{"formula": "Ir4Bi3SbSe4", "sg": "R3", "xc": "DFT-PBEsol", "onset of strong absorption (10 per μm) [eV]": 1.289, "reflectance at 589 nm [%]": 51.77, "refractive index at 589 nm": 4.642, "extinction coefficient at 589 nm": 2.582, "refractive index at 193 nm": 1.485, "extinction coefficient at 193 nm": 2.406}
{"formula": "Ba2O4Ti", "sg": "#14", "case": "Lu atom occupying a Ba lattice site (Lu_Ba) (8-fold site), substituted fraction x = 1/8", "xc": "DFT (r2SCAN)", "net spin moment of the cell [μB]": 1, "largest spin moment on one atom [μB]": 0.322}
{"formula": "Ba2P", "sg": "#64", "case": "Cs atom occupying a Ba lattice site (Cs_Ba), substituted fraction x = 1/16", "xc": "PET-OMAD-S (machine-learned potential)", "substitution energy [eV]": 0.86}
{"formula": "CsF6HgLi", "sg": "#149", "xc": "DFT (r2SCAN)", "remark": "without LO-TO splitting", "highest zone-center phonon frequency [cm⁻¹]": 462}
{"formula": "BaIn2Ga", "sg": "Amm2", "xc": "DFT-PBEsol", "volume [Å³ per atom]": 27.4}
{"formula": "AgLaO", "sg": "#129", "case": "(100) face, 10.0-Å-thick slab", "xc": "HISS+SOC", "ionization potential [eV]": 2.35}
{"formula": "Hf2Se10V2Zr", "sg": "#12", "case": "sheet, 1-layer", "xc": "r²SCAN+rVV10", "computed band gap [eV]": 0.00}
{"formula": "AlGa3P2Sb2", "sg": "#35", "case": "Sn atom occupying a Ga lattice site (Sn_Ga) (site 2 of 2), substituted fraction x = 1/12", "xc": "DFT (r2SCAN)", "lattice constant a [Å]": 8.323, "lattice constant b [Å]": 8.218, "lattice constant c [Å]": 5.823, "mean distance from the doped site to its 4 nearest neighbours [Å]": 2.683, "change in volume per atom [%]": 2.028}
{"formula": "PdPtSc2", "case": "(110) film, ≈9 Å thick, Pd → Ni substitution at the outermost Pd sites", "xc": "DFT-PBEsol", "work function [eV]": 3.59}
{"formula": "InMnVF6", "sg": "P312", "case": "(11-20) surface, 11.0 Å film", "xc": "PBEsol+U", "ionization potential [eV]": 5.40}
{"formula": "OSeU", "sg": "#129", "case": "(100) face, 3.8-Å-thick slab", "xc": "MS0", "largest spin moment on one atom [μB]": 2.042}
{"formula": "FeIr5", "sg": "Cmmm", "case": "neutral Ir vacancy (site 2 of 3), 48-atom cell, Ir-rich", "xc": "MACE-MPA-0 (machine-learned potential)", "formation energy [eV]": 1.97}
{"formula": "AgMgSr2", "sg": "#225", "case": "Ba atom occupying a Sr lattice site (Ba_Sr), substituted fraction x = 1/16", "xc": "DFT (r2SCAN)", "density of states within about 0.4 eV of the Fermi level [states/eV per atom]": 0.794}
{"formula": "AgMo9Pt2", "sg": "#10", "case": "neutral antisite Pt on the Mo sublattice (Pt_Mo) (site 1 of 4), simulation box of 24 atoms", "xc": "hybrid DFT (HSE06)", "density of states within about 0.4 eV of the Fermi level [states/eV per atom]": 0.587}
{"formula": "HoSI", "sg": "Pmmn", "case": "sheet, 1 layer", "xc": "r²SCAN+D3(BJ)", "cleavage energy [J/m²]": 0.26}
{"formula": "MnNb2Ge", "sg": "Ama2", "xc": "DFT (r2SCAN)", "remark": "doubtful: a missing or small moment may come from starting with too little spin, or none", "bulk modulus [GPa]": 202}
{"formula": "Ba3CaSn2O9", "sg": "P-3m1", "case": "neutral Ba vacancy (site 2 of 2), 30-atom cell, from the pure elements", "xc": "MACE-MPA-0 (machine-learned potential)", "formation energy [eV]": 8.35}
{"formula": "AlIn4N3P2", "sg": "#160", "case": "(11-20) face, 5.5-Å-thick slab", "xc": "BEEF-vdW", "electron affinity [eV]": 4.69}
{"formula": "EuH2", "sg": "Pnma", "case": "(010) surface, 7.3 Å film", "xc": "mBEEF", "largest spin moment on one atom [μB]": 6.769}
{"formula": "RbAgS3", "case": "(001) film, about 10 Å thick (on the ordered crystal's own axes), with Te for the outermost S", "xc": "sX-LDA", "ionization potential [eV]": 5.39}
{"formula": "AsGa4N2P", "sg": "#6", "case": "Zn atom occupying a Ga lattice site (Zn_Ga) (site 1 of 4), substituted fraction x = 1/16", "xc": "vdW-DF3-opt2", "density of states within about 0.4 eV of the Fermi level [states/eV per atom]": 0.127}
{"formula": "CsAsH", "sg": "C2/m", "xc": "DFT (r2SCAN)", "computed band gap [eV]": 0.91}
{"formula": "Hg2SeTe3Zn2", "sg": "#115", "case": "In atom occupying a Zn lattice site (In_Zn), substituted fraction x = 1/8", "xc": "hybrid DFT (HSE06)", "remark": "doubtful: it includes the strain energy of another functional's geometry", "substitution energy [eV]": 1.05}
{"formula": "B6HfV2", "sg": "#162", "case": "Al atom occupying a B lattice site (Al_B), substituted fraction x = 1/18", "xc": "DFT-PBEsol", "density of states within about 0.4 eV of the Fermi level [states/eV per atom]": 0.413}
{"formula": "N2S2SiV2", "sg": "#187", "xc": "DFT-PBEsol", "volume [Å³ per atom]": 11.3}
{"formula": "Cu2LiSe4Ta", "sg": "#111", "case": "W atom occupying a Ta lattice site (W_Ta), substituted fraction x = 1/4", "xc": "DFT (LDA)", "net spin moment of the cell [μB]": 0.959, "largest spin moment on one atom [μB]": 0.430}
{"formula": "Au2GaMg", "sg": "#194", "case": "(10-10) face, 3.8-Å-thick slab", "xc": "DFT (r2SCAN)", "mean distance to the nearest neighbour [Å]": 2.673, "distance between the film's outermost nuclei [Å]": 2.652, "shortest distance between two atoms [Å]": 2.665}
{"formula": "In3O6Sn2Ti", "sg": "#12", "xc": "DFT (LDA)", "net magnetic moment [μB per atom]": 0.06}
{"formula": "Nb4Sn3", "sg": "#139", "case": "(101) face, 7.0-Å-thick slab", "xc": "hybrid DFT (HSE06)", "computed band gap [eV]": 0.00}
{"formula": "AsIn2N8PZn4", "sg": "#6", "xc": "DFT (LDA)", "computed band gap [eV]": 1.27}
{"formula": "Al3NiPtRh", "sg": "#99", "case": "Ga atom occupying an Al lattice site (Ga_Al) (next to 6 Al, 4 Pt and 4 Rh), substituted fraction x = 1/12", "xc": "r²SCAN+rVV10", "density of states within about 0.4 eV of the Fermi level [states/eV per atom]": 0.364}
{"formula": "AuCuIn2Sn4", "sg": "#156", "case": "neutral vacancy on the Sn sublattice (V_Sn) (next to 3 Au and 3 Cu), simulation box of 32 atoms", "xc": "r²SCAN+SOC", "density of states within about 0.4 eV of the Fermi level [states/eV per atom]": 0.468}